{"formula": "orthorhombic CdHgZnS3(010) slab", "sg": "#44", "case": "4.0-Å-thick slab", "xc": "PBE+D3(BJ)", "VBM depth below vacuum [eV]": 5.6}
{"formula": "rhombohedral InGaSeTe", "sg": "#160", "case": "free-standing 2D crystal, 1L", "xc": "PBE+D3", "electron effective mass m* [m₀]": 0.15}
{"formula": "cubic HfCoSi", "sg": "#216", "xc": "PBE", "remark": "without LO-TO splitting", "maximum zone-center phonon frequency (no LO-TO splitting) [cm-1]": 258}
{"formula": "orthorhombic Ga2Al2As3P", "sg": "#42", "xc": "PBEsol", "V/N [Å³/atom]": 22}
{"formula": "hexagonal Ti3Pb", "sg": "#194", "xc": "SevenNet-0 (machine-learned potential)", "E_f [eV atom⁻¹]": -0.1}
{"formula": "tetragonal Ti3Nb2N5", "sg": "#139", "case": "phosphorus at the nitrogen position (next to 6 Ti), 20% P-doped", "xc": "LDA", "density of states N(E) averaged over approximately EF ± 0.4 eV [states/eV per atom]": 0.446}
{"formula": "monoclinic HfSSe", "sg": "#11", "case": "free-standing 2D crystal, 2L", "xc": "PBE+D3(BJ)", "electron effective mass m* [m₀]": 0.38}
{"formula": "WMoGeSi3", "sg": "Amm2", "case": "(010) surface, 6.8 Å film", "xc": "r2SCAN", "surface energy per unit area [J/m²]": 2.2}
{"formula": "orthorhombic PtNiGe2", "sg": "#26", "xc": "PW91", "calculated band gap [eV]": 0.0}
{"formula": "monoclinic GaAlO3", "sg": "#12", "xc": "PBEsol", "lattice constant a [Å]": 12.03, "lattice constant b [Å]": 2.965, "unit cell dimension c [Å]": 5.732, "ρ [g cm⁻³]": 4.850, "nearest-neighbor distance averaged over all atoms [Å]": 1.848, "cell angle beta (conventional cell) [degrees]": 104.2}
{"formula": "orthorhombic LaMnSi2(001) slab", "sg": "#63", "case": "8.0-Å-thick slab", "xc": "r2SCAN+rVV10", "remark": "doubtful: it includes the strain energy of another functional's geometry", "surface energy per unit area [J/m²]": 1.5}
{"formula": "monoclinic CoNiSi4", "sg": "#12", "xc": "r2SCAN", "density of states N(E) averaged over approximately EF ± 0.4 eV [states/eV per atom]": 0.185}
{"formula": "tetragonal BaNi2PAs(100) slab", "sg": "#107", "case": "5.9-Å-thick slab", "xc": "LDA", "remark": "doubtful: it includes the strain energy of another functional's geometry", "surface energy per unit area [J/m²]": 1.2}
{"formula": "tetragonal TaTeF2", "sg": "#123", "case": "neutral tantalum vacancy, supercell size: 32 atoms", "xc": "PBEsol", "average outward breathing displacement of the defect's nearest neighbours [Å]": 0.132, "maximum change in position of a host atom [Å]": 0.548}
{"formula": "Co3Ni2Si10", "sg": "C2/m", "xc": "MACE-MPA-0 (machine-learned potential)", "E_f [eV atom⁻¹]": -0.5}
{"formula": "orthorhombic PdNiSi2(010) slab", "sg": "#26", "case": "17.5-Å-thick slab", "xc": "PBE", "work function Φ [eV]": 4.4}
{"formula": "skippenite (Bi2Se2Te)", "sg": "R-3m", "case": "sheet, 3 layers", "xc": "LDA", "VBM depth below vacuum [eV]": 5.5}
{"formula": "B2 TaMo", "xc": "PBEsol", "density of states N(E) averaged over approximately EF ± 0.4 eV [states/eV per atom]": 0.678}
{"formula": "tetragonal HfTa2C3", "sg": "#139", "case": "neutral hafnium on the tantalum site, supercell size: 30 atoms", "xc": "r2SCAN", "density of states N(E) averaged over approximately EF ± 0.4 eV [states/eV per atom]": 0.263}
{"formula": "PtCu3", "sg": "C2/m", "xc": "PBEsol", "density of states N(E) averaged over approximately EF ± 0.2 eV [states/eV per atom]": 0.367, "mean Fermi speed [10⁵ m/s]": 6.620}
{"formula": "In4Te3S3", "sg": "P1", "xc": "optB86b-vdW", "remark": "doubtful", "hole effective mass (harmonic mean over directions) [m₀]": 0.296}
{"formula": "monoclinic Al3GaP2As2", "sg": "#6", "xc": "PBEsol", "E_f [eV atom⁻¹]": -0.5}
{"formula": "orthorhombic CoNiRuSi6", "sg": "#44", "xc": "PW91", "remark": "doubtful: it includes the strain energy of another functional's geometry", "E_f [eV atom⁻¹]": -0.3}
{"formula": "orthorhombic BaSrF2Cl2", "sg": "#74", "xc": "LDA", "calculated band gap [eV]": 5.4}